{"formula": "Tl5SrTiNbSe8", "sg": "P2_1", "case": "(10-1) facet", "xc": "r2SCAN+rVV10", "specific surface energy [J/m2]": 0.27}
{"formula": "IrBe", "sg": "P-6m2", "case": "(20-21) facet", "xc": "DFT-r2SCAN", "specific surface energy [J/m2]": 2.78}
{"formula": "Ca2TaSi6N11", "sg": "P4bm", "case": "(001) facet", "xc": "DFT-r2SCAN", "remark": "may be polar", "specific surface energy [J/m2]": 2.00}
{"formula": "Bi2O3", "sg": "Pbca", "case": "(100) surface", "xc": "DFT-PBEsol", "specific surface energy [J/m2]": 0.19}
{"formula": "MgCr2O4", "sg": "Fd-3m", "case": "(331) surface", "xc": "DFT-r2SCAN", "specific surface energy [J/m2]": 2.25}
{"formula": "Cr3CoBe3B2", "sg": "P-62m", "case": "(11-20) facet", "xc": "DFT-PBEsol", "specific surface energy [J/m2]": 3.44}
{"formula": "Na2NiTiO4", "sg": "P2/m", "case": "(111) facet", "xc": "DFT-r2SCAN", "specific surface energy [J/m2]": 0.68}
{"formula": "TlBi", "sg": "P2_1/m", "case": "(012) facet", "xc": "DFT-r2SCAN", "remark": "perhaps lowered by a distortion", "specific surface energy [J/m2]": 0.22}
{"formula": "Ba2LaAs2Cl", "sg": "P-3m1", "case": "(01-13) facet", "xc": "DFT-r2SCAN", "specific surface energy [J/m2]": 0.43}
{"formula": "LuBO3", "sg": "P-62c", "case": "(10-10) surface", "xc": "DFT-r2SCAN", "specific surface energy [J/m2]": 1.33}
{"formula": "Ti3Fe4SiTe2", "sg": "P3m1", "case": "(10-13) facet, spin-paired calculation", "xc": "r2SCAN+rVV10", "remark": "may be polar", "specific surface energy [J/m2]": 2.29}
{"formula": "Bi8SiF6", "sg": "C2/c", "case": "(010) facet", "xc": "DFT-r2SCAN", "specific surface energy [J/m2]": 0.12}
{"formula": "tungsten mononitride (WN)", "sg": "Pm-3m", "case": "(110) facet", "xc": "DFT-r2SCAN", "specific surface energy [J/m2]": 2.46}
{"formula": "Pb3Cd2O8", "sg": "P4_332", "case": "(100) facet", "xc": "DFT-r2SCAN", "specific surface energy [J/m2]": 0.84}
{"formula": "TaNiOs", "sg": "Pnma", "case": "(013) facet, spin-paired calculation", "xc": "DFT-r2SCAN", "specific surface energy [J/m2]": 2.70}
{"formula": "Li4BaSe3", "sg": "R-3m", "case": "(0001) facet", "xc": "r2SCAN+rVV10", "specific surface energy [J/m2]": 0.43}
{"formula": "Zr4Ti4Re", "sg": "R3", "case": "(01-12) facet", "xc": "DFT-r2SCAN", "specific surface energy [J/m2]": 1.94}
{"formula": "Mg2PbN", "sg": "P63/mmc", "case": "(0001) surface", "xc": "DFT-r2SCAN", "specific surface energy [J/m2]": 0.67}
{"formula": "Ge2Se", "sg": "Cmmm", "case": "(201) surface", "xc": "DFT-r2SCAN", "specific surface energy [J/m2]": 0.48}
{"formula": "Fe3Ni", "sg": "P4/mmm", "case": "(310) facet", "xc": "DFT-r2SCAN", "specific surface energy [J/m2]": 2.58}
{"formula": "SrPd2Al2", "sg": "P4/nmm", "case": "(102) facet", "xc": "DFT-r2SCAN", "specific surface energy [J/m2]": 1.07}
{"formula": "SrAl2GeO6", "sg": "P2_1/c", "case": "(110) facet", "xc": "DFT-r2SCAN", "specific surface energy [J/m2]": 0.91}
{"formula": "VWTc2", "sg": "Fm-3m", "case": "(221) facet", "xc": "DFT-PBEsol", "specific surface energy [J/m2]": 3.37}
{"formula": "SrCa2PbTe4", "sg": "P4/mmm", "case": "(001) surface", "xc": "r2SCAN+rVV10", "specific surface energy [J/m2]": 0.41}
{"formula": "IrSiSe", "sg": "P21/c", "case": "(100) surface", "xc": "DFT-r2SCAN", "specific surface energy [J/m2]": 0.78}
{"formula": "Zr2N", "sg": "P4_2/mnm", "case": "(111) facet", "xc": "DFT-r2SCAN", "specific surface energy [J/m2]": 2.04}
{"formula": "Ga2OCl4", "sg": "P-1", "case": "(01-1) facet", "xc": "r2SCAN+rVV10", "specific surface energy [J/m2]": 0.15}
{"formula": "Nb2IrAl3", "sg": "P63/mmc", "case": "(10-10) surface", "xc": "DFT-PBEsol", "specific surface energy [J/m2]": 2.01}
{"formula": "Fe7Ga5Al19", "sg": "R-3", "case": "(3-1-21) facet, spin-paired calculation", "xc": "DFT-r2SCAN", "remark": "perhaps lowered by a distortion", "specific surface energy [J/m2]": 1.54}
{"formula": "ordered K0.25Na2.75AlF6", "sg": "R3", "case": "(0001) facet", "xc": "DFT-r2SCAN", "specific surface energy [J/m2]": 0.49}
{"formula": "Ca3Ag4I10", "sg": "P-1", "case": "(011) surface", "xc": "DFT-r2SCAN", "specific surface energy [J/m2]": 0.16}
{"formula": "chalcopyrite zinc tin arsenide", "sg": "I-42d", "case": "(102) facet", "xc": "DFT-r2SCAN", "specific surface energy [J/m2]": 0.70}